Calculated properties

formula & symmetry & functional & E_form [eV per atom] \\
\hline
Hg2ScIn3Sn2S12 & Imm2, no. 44 & r2SCAN+rVV10 & -0.8 \\
ScNiAs & F-43m, no. 216 & r2SCAN meta-GGA & -1.1 \\
Cs4Zr5O12 & R-3m, no. 166 & r2SCAN+rVV10 & -3.1 \\
Ca3MgTeSe3 & P4/mmm, no. 123 & r2SCAN+rVV10 & -2.0 \\
In3TeSe2 & P6_3cm, no. 185 & r2SCAN+rVV10 & -0.6 \\
zirconium molybdate (ZrMo2O8) & C2, no. 5 & r2SCAN+rVV10 & -2.5 \\
Be2PoTe & P-4m2, no. 115 & HSE06 hybrid DFT & -0.3 \\
Pd4B & P4_122, no. 91 & r2SCAN meta-GGA & -0.2 \\
RhAgHgGe & F-43m & r2SCAN+rVV10 & 0.1 \\
Mo3(P2O7)2 & P-1, no. 2 & r2SCAN+U & -2.3 \\
Co5SiB2 & I4/mcm, no. 140 & r2SCAN meta-GGA & -0.2 \\
ScHf6TiN10 & Cm, no. 8 & r2SCAN meta-GGA & -1.9 \\
AgGeH2SI3 & Cc, no. 9 & HSE06 hybrid DFT & -0.3 \\
LiAl5Sb4Te2 & C2, no. 5 & r2SCAN+rVV10 & -0.4 \\
Zr3Pd3Sb4 & I-43d, no. 220 & r2SCAN meta-GGA & -0.8 \\
Ni2ZrSi & P6_3/mmc, no. 194 & r2SCAN meta-GGA & -0.8 \\